Crystal  Symmetry  Case  Method  Remark  Result
amorphous Al2SiO5  -  reaction Si-O + HCl → Si-Cl + H-O of one molecule with one Si-O bond, at the bond with the lowest transition state found  r2SCAN on r2SCAN+rVV10 geometries  barely checked against measurements; a learned potential made the glass; probably about 0.2 eV too low, to judge by coupled cluster on molecules; the search is unsure in glasses with a metal; the molecule may have easier ways to react; the attacked bond doesn't fully break  ΔE‡ relative to the molecule's lowest minimum beside the bond 0.61 eV
amorphous In-Ga-Zn oxide (In:Ga:Zn = 3:1:1)  -  O atom (neighbours Ga at 1.83 Å (which has 4 O), Zn at 1.93 Å (4 O), In at 2.16 Å (5 O)), defect-free, quenched sample 6, 1 eV broadening, energy scale calibrated to ZnO's measured peak  LAK with a full core hole on r2SCAN geometries  such values missed their lab check; a learned potential made the glass  oxygen K-edge photoabsorption onset (defined by σ reaching 0.25 Mb) 531.77 eV; centroid energy of the O K-edge absorption spectrum between 528 and 548 eV 538.70 eV; E_peak (O K-edge XAS, peak 1 of 2) 534.3 eV; O K-edge absorption peak energy (2nd of 2 peaks) 538.1 eV
InGaZnO4  P2/m, #10  defect pair of a lithium-for-zinc substitution and gallium on the zinc site (Li_Zn–Ga_Zn), Ga and Zn ordered in rows, charge +1, spin 1/2, about C1 symmetry, nucleus: Ga with 5 O at 1.87 to 2.15 Å, part of the defect, 4.14 Å from the atom with the most spin  r2SCAN on HSE06 geometries  -  nuclear quadrupole coupling constant (NQCC) of gallium-69 8.72 MHz; Voronoi spin population of the atom 0.000 electrons
zircon-type HfSiO4  -  rhodium-for-silicon substitution (Rh_Si), μi = μi(pure element) for every species  HSE06  a hybrid suits this metal reservoir poorly; not checked against measurements  stable charge state q at midgap EF -1 e; defect formation energy at the valence band maximum (q = +2) 7.35 eV; defect formation energy at the valence band maximum (q = +1) 7.87 eV; defect formation energy at the valence band maximum (q = 0) 9.58 eV; defect formation energy at the valence band maximum (q = -1) 12.85 eV; defect formation energy at the valence band maximum (q = -2) 17.17 eV
gas-phase dissociative ionization e⁻ + BMe2(CH2Ph) → BMe2 + CH2Ph⁺ + 2 e⁻  -  -  r2SCAN-D4//ωB97X-D3(BJ)  not checked against measurements  thermochemical threshold at 0 K 10.87 eV
reaction Ti(CH2)(CH3)Cp2* → Ti(CH3)Cp2* + CH2* on Si-terminated TiSi(210) (axes b < c < a)  -  -  r2SCAN+rVV10//rev-vdW-DF2  the same calculation in rev-vdW-DF2 missed its lab check  activation barrier relative to the adsorbed reactant 0.86 eV
Si  Fd-3m, #227  interstitial He in the core of the full 60° dislocation, Burgers vector 1/2⟨110⟩, line along ⟨110⟩, glide plane (111), core structure: glide set, with a 5/7 ring and its core atoms paired along the line, one defect per 15.4 Å of line  r2SCAN  this method missed its lab check; the clean dislocation would itself be charged  Eb to the dislocation (q = 0, Eb > 0 attractive) 0.80 eV
CuAl2  I4/mcm, #140  rhenium-for-copper substitution (Re_Cu), Δμi ≤ 0 and vacancy E_f ≥ 0 as the only bounds on the rich limits, no limits from other compounds  r2SCAN  not checked against measurements  Re impurity formation energy in the Cu-rich limit, referenced to bulk Re 0.55 eV; Re impurity formation energy in the Al-rich limit, referenced to bulk Re 0.07 eV
(101)-oriented alpha-cristobalite SiO2 with 4.9 Q3 Si-OH surface sites per nm²  -  band of the Si-O stretch of OH bonded to Si (mixed with the bend of OH bonded to Si; motion of the slab's own bonds; the lower in wavenumber of 2 such; 2 modes per cell) at the reacting site after the step O-HfBr3* + H2O → O-HfBr2(OH)* + HBr (earlier: HfBr4 binds at O-H and loses Br as HBr), supercell cross-section 1.6 nm²  r2SCAN+rVV10  such values missed their lab check in r2SCAN+rVV10; the product may have lower forms  mean harmonic wavenumber weighted by IR intensity 899 cm^-1; harmonic wavenumber after deuteration (H → D) 848 cm^-1
α-Al2O3  R-3c  Ga on Al's site next to N on O's site, charge 0, spin 1/2, about C1 symmetry, nucleus: N with 1 Ga at 1.89 Å and 3 Al at 1.89 to 2.03 Å, part of the defect and with the most spin  HSE06  -  l = 1 component of the spin population in the atom's PAW sphere 0.529 electrons
H3PO4-promoted hydrolysis of the Si-O linkage of Si(OH)F2-OH in water  -  3 extra explicit H2O, [etchant] = 1 M, associative pathway  ωB97M-V/C-PCM//B3LYP-D4  this method missed its lab check  G(TS1) − G(separated reactants) for Si–O formation at 25 °C 39.7 kJ mol⁻¹; Gibbs energy change from the separated reactants to the first intermediate (adduct) at 25 °C 47.9 kJ mol⁻¹; Gibbs free energy of the second transition state (H transfer) relative to the separated reactants at 25 °C 42.2 kJ mol⁻¹; Gibbs energy of the third reaction intermediate (adduct) minus the summed Gibbs energies of the individual reactants at 25 °C 25.3 kJ mol⁻¹; ΔG_TS4 relative to the sum of the isolated reactants (Si-O scission, T = 25 °C) 29.4 kJ mol⁻¹; Gibbs free energy of the product complex relative to the separated reactants at 25 °C 9.3 kJ mol⁻¹
tetragonal polymorph of Hf0.5Zr0.5O2 (P42/nmc) with titanium replacing 12.5% of the host cations  -  εxx = εyy = +2% referred to the polar phase's (001) plane, this phase's own lowest-energy orientation, one SQS realization, Hf14Zr14Ti4O64  HSE06 on r2SCAN+rVV10 geometries  the same calculation in r2SCAN+rVV10 missed its lab check; the tetragonal cell is distorted, and is tetragonal only on average  ΔE vs. polar Pca21 film -4.7 meV per formula unit